Computed values

- Nb₄N₅(001) (I4/m) deposited on W(100) (Im3̄m), lattice match 3: r2SCAN+rVV10 work of separation (WoS) 3.75 J m-2, shortest film–substrate distance 2.08 Å, work function of the film minus that of the substrate -1.37 eV